Simulation summary

Calculations on a sheet of TiCl2 (R3m) (4 layers) with TASK yield a VBM depth below vacuum of 4.2 eV. With PBEsol, we obtain for a (010)-oriented surface of Be<sub>2</sub>MgTe<sub>3</sub> (Cc, no. 9) (6.3 Å film) a VBM depth below vacuum of 5.3 eV. Calculations on a (110)-oriented surface of NiKCs<sub>2</sub>F<sub>6</sub> (Fm-3m, no. 225) (9.4 Å film) with PBEsol (remark: doubtful: the cell isn't fully relaxed) yield a VBM depth below vacuum of 5.0 eV. With HSE06@PBE, we obtain for a (010)-oriented surface of barium disulfide (BaS<sub>2</sub>) (C2/c, no. 15) (4.7 Å film) a VBM depth below vacuum of 5.9 eV. With PBEsol, we obtain for a (100)-oriented surface of Al<sub>2</sub>InAs<sub>2</sub>Sb (I-4m2, no. 119) (8.5 Å film) a VBM depth below vacuum of 4.9 eV. Calculations on a (010)-oriented surface of In<sub>3</sub>PSb<sub>2</sub> (Cm, no. 8) (13.4 Å film) with WC yield a VBM depth below vacuum of 4.5 eV. Calculations on a (010)-oriented surface of ZnCd<sub>4</sub>S<sub>3</sub>Se<sub>2</sub> (Cm, no. 8) (6.2 Å film) with BEEF-vdW yield a VBM depth below vacuum of 6.0 eV. Calculations on a (100)-oriented surface of ordered Mg<sub>0.25</sub>Zn<sub>0.75</sub>O (C2/m, no. 12) (11.0 Å film) with HSEsol yield a VBM depth below vacuum of 6.9 eV.